Simulation summary

At the r2SCAN level, Sc6AuAl3 [P21/m] shows an Au-site V$_{zz}$ of -15.3 ×10²¹ V/m², an EFG asymmetry parameter η at the Au site of 0.81, a modulus of the gold nuclear quadrupole coupling e²Qq/h of 202 MHz and a highest ν$_{NQR}$(Au) of 111 MHz.
According to r2SCAN with hybrid band edges, an amorphous Nb$_{0.9}$Zr$_{0.1}$O$_{2.45}$ gate dielectric on single-layer WS$_2$ (remark: a learned potential made the glass; this method failed its lab check) has a band offset CBM(Nb$_{0.9}$Zr$_{0.1}$O$_{2.45}$) − CBM(WS$_2$) of -0.074 eV and a band offset VBM(WS$_2$) − VBM(Nb$_{0.9}$Zr$_{0.1}$O$_{2.45}$) of 2.881 eV.
At the r2SCAN level, Er$_3$Pt$_2$Ga$_9$ [Immm, no. 71] shows a Pt-site V$_{zz}$ of -1.38 ×10²¹ V/m² and an EFG asymmetry parameter η at the Pt site of 0.39.
According to r2SCAN, AgScP$_2$O$_7$ [C2, no. 5] (at 300 K) has a κ$_{ph}$ ∥ b of 1.7 W m-1 K-1 and a LTC along the c-axis of 2.9 W m-1 K-1.
At the r2SCAN level, Y3Ir9Sn3Si2 [P-62m] shows an EFG asymmetry parameter η at the Y site of 0.05.
According to HSE06 + spin-orbit coupling, an In$_{0.5625}$Al$_{0.25}$Ga$_{0.1875}$P/In$_{0.4375}$Al$_{0.3125}$Ga$_{0.25}$P heterostructure on a (110) GaAs substrate has a band offset CBM(In$_{0.4375}$Al$_{0.3125}$Ga$_{0.25}$P) − CBM(In$_{0.5625}$Al$_{0.25}$Ga$_{0.1875}$P) of 0.003 eV, a calculated band gap E$_g$ of In$_{0.5625}$Al$_{0.25}$Ga$_{0.1875}$P of 2.153 eV and a calculated band gap E$_g$ of In$_{0.4375}$Al$_{0.3125}$Ga$_{0.25}$P of 2.236 eV.
According to r2SCAN, Ir-193 Mossbauer data on La$_2$IrZn [P2$_1$/m, no. 11] has a quadrupole splitting (QS) at the Ir site of 3.26 mm/s, an Ir-site V$_{zz}$ of 21.2 ×10²¹ V/m² and an EFG asymmetry parameter η at the Ir site of 0.04.
At the r2SCAN+rVV10 with HSE06 band edges level, Te-site I ($\mathrm{I_{Te}}$) in sulvanite-type Cu$_3$VTe$_4$ (remark: further charges may be stable) shows a N$_{unpaired}$ (q = -1) of 2.
At the r2SCAN + spin-orbit coupling level, Fe$_5$Se$_4$ [I4/m, no. 87] shows a magnetocrystalline anisotropy coefficient of 0.48 MJ/m³ and a magneto-crystalline anisotropy energy E$_{MCA}$ of 0.092 meV per magnetic atom.
According to r2SCAN+rVV10 shifted to the HSE06 gap, C12H11Cl2HgNO3 [P-1] has a lowest photon energy with direct absorption coefficient α$_{dir}$ ≥ 10 μm⁻¹ of 4.62 eV.
According to r2SCAN with HSE06 band edges, O-site N (NO) in MgBeO$_2$ [Pna2$_1$, no. 33] (site 4a at 0.11 0.15 0.43, in the growth that favours it most) has an E$_f$(q = +2, E$_F$ = E$_{VBM}$) of -0.16 eV.
According to r2SCAN + spin-orbit coupling, Ba$_5$Sb$_3$F [I4/mcm, no. 140] (remark: The undoped crystal's own electrons and holes change the coefficient by 10 μV/K or more up to 10¹⁸ per cm³ at 900 K, and the second set's often at heavier doping and lower temperature too. Those values hang on the gap, and on giving electrons and holes the same relaxation time. r2SCAN usually makes a gap too narrow. HSE06 gives these bands a gap of 0.95 eV) has an undoped Seebeck coefficient at 600 K in the density-of-states scattering model of -13 μV K⁻¹.
At the r2SCAN+rVV10 level, a film of cubic Cu$_3$NbS$_4$ (110) on cubic AlP (110) shows a work per unit area to separate the interface into two free surfaces of 0.82 J/m2 and an interface dipole potential step ΔV of 1.16 eV.
According to r2SCAN + spin-orbit coupling, Nb$_6$FeRu [I4/mmm, no. 139] has a magnetocrystalline anisotropy coefficient of -0.052 MJ/m³ and a magneto-crystalline anisotropy energy E$_{MCA}$ of -0.043 meV per magnetic atom.
According to r2SCAN, CeCu2Al5 [Immm] has a small-sphere absorption in water over the 400–700 nm range of 9.9 μm²/μm³ and a small-sphere absorption in water over the 700–1350 nm range of 4.1 μm²/μm³.
At the r2SCAN level, SrPt$_2$Au$_4$ [I4/mmm, no. 139] shows an Au-site V$_{zz}$ of 23.2 ×10²¹ V/m², an EFG asymmetry parameter η at the Au site of 0.87, a modulus of the gold nuclear quadrupole coupling e²Qq/h of 307 MHz and a highest ν$_{NQR}$(Au) of 171 MHz.